First-principles data

Q: What does WC give for Pt6Ge2S (P-62m)?
A: The density of states N(E) averaged over approximately EF ± 0.2 eV is 0.323 states/eV per atom.

Task: estimate the PET-OMat-S (machine-learned potential) result for Co4FeGe3 (P4/mmm).
Answer: V/N 12 Å³ per atom

Task: estimate the HSE12 result for LaYSi2 (Amm2).
Answer: theoretical band-gap energy 0.0 eV

In the lab, ZrSrO3 (Pnma) shows a density of 5.45 g/cm³.
Task: estimate the GGA-PBEsol result for ZrSrO3 (R3c).
Answer: crystal density 5.482 g/cc, nearest-neighbor distance averaged over all atoms 2.158 Å, unit cell dimension a 5.806 Å, unit-cell parameter c 14.12 Å and average Zr-site bond length (6 nearest neighbors) 2.089 Å

Q: What does AM05 give for CaZnSiTe4 (I-4)?
A: The elastic Debye temperature θD is 148.1 K.

Q: What does GGA-PBEsol give for Zn3Ca (Pm-3m)?
A: The V/N is 19 Å³ per atom.

Q: What does r2SCAN-L give for TiMo (Fd-3m)?
A: The density of states N(E) averaged over approximately EF ± 0.2 eV is 1.641 states/eV per atom and the mean Fermi speed is 3.684 10⁵ m/s.

Q: What does HSE give for LaY2ZrO (P4/mmm)?
A: The theoretical band-gap energy is 0.0 eV.

Q: What does HISS give for AuRbH2I4 (I222) (remark: without LO-TO splitting)?
A: The highest-frequency Γ mode without LO–TO splitting is 678 1/cm.

Q: What does SevenNet-l3i5 (machine-learned potential) give for RbIrSe2 (R3m)?
A: The elastic stiffness c44 is 19.44 GPa, the Voigt-Reuss-Hill Poisson ratio ν_VRH is 0.320, the polycrystalline P-wave velocity is 3.540 km s⁻¹, the aggregate shear-wave velocity VS is 1.820 km s⁻¹ and the elastic Debye temperature θD is 207.1 K.

Q: What does r²SCAN give for Cr3Si-type SnMo3 (biaxial ε∥ = -1.6%, (110) plane)?
A: The crystal density is 10.40 g/cc, the nearest-neighbor distance averaged over all atoms is 2.597 Å, the shortest Sn–neighbor distance in the first coordination shell is 2.813 Å, the maximum distance from Sn to its first-shell neighbors is 2.868 Å and the strain perpendicular to the (110) plane is 1.426 %.

Q: What does PET-OMat-S (machine-learned potential) give for HfGe4SiN8 (R3m) (remark: without LO-TO splitting)?
A: The highest-frequency Γ mode without LO–TO splitting is 850 1/cm.

Task: estimate the PET-MAD-S 1.6 (machine-learned potential) result for CuNbHf (P4/nmm).
Answer: V/N 17 Å³ per atom

Task: estimate the MACE-MPA-0 (machine-learned potential) result for La3FeBi (R3m) (-1% biaxial strain in the (0001) plane).
Answer: strain energy 1.807 meV atom⁻¹ and mean in-plane normal stress in the tension-positive convention -0.980 GPa

Task: estimate the GGA-PBEsol result for Ni2ZrSi2 (I4/mmm) (biaxial ε∥ = -0.75%, (110) plane).
Answer: lowest q = 0 optical phonon frequency ν_opt (minus sign if imaginary) 168.5 1/cm

Q: What does PET-OMAD-S (machine-learned potential) give for Cd4ZnBeSe6 (Cm)?
A: The Voigt–Reuss–Hill shear modulus is 20.15 GPa, the E_VRH is 53.94 GPa, the Voigt-Reuss-Hill Poisson ratio ν_VRH is 0.338, the polycrystalline P-wave velocity is 3.852 km s⁻¹, the aggregate shear-wave velocity VS is 1.904 km s⁻¹ and the elastic Debye temperature θD is 218.1 K.

Q: What does GGA-PBEsol give for TlAgTe (P-6m2)?
A: The bulk modulus B is 36 GPa.

Q: What does RS-DDH give for Sr2NBr (R3m) (on the lattice of Ca2NBr)?
A: The theoretical band-gap energy is 3.1 eV.

Task: estimate the GGA-PBEsol result for ordered Cs0.5K0.5CaSb (P4mm).
Answer: highest Γ-point phonon frequency of the simulation cell 223.0 1/cm

Q: What does SCAN+rVV10 give for LuBa2SbO6 (Fm-3m)?
A: The V/N is 14 Å³ per atom.

Task: estimate the HSE result for Al3CuTi2 (R-3m).
Answer: density of states N(E) averaged over approximately EF ± 0.4 eV 0.339 states/eV per atom, degree of spin polarisation around EF -39.14 % and largest local spin magnetic moment μ_spin 0.873 μ_B

Task: estimate the HSE result for W7Ta (P4/mmm) (remark: doubtful).
Answer: density of states N(E) averaged over approximately EF ± 0.2 eV 0.279 states/eV per atom

Task: estimate the HSE result for GaAuMg2Se4 (I-42m) (at 4 GPa) (remark: without LO-TO splitting).
Answer: highest-frequency Γ mode without LO–TO splitting 315 1/cm

Q: What does r²SCAN give for SrHfF6 (Fm-3m)?
A: The average electron effective mass is 0.66 m₀.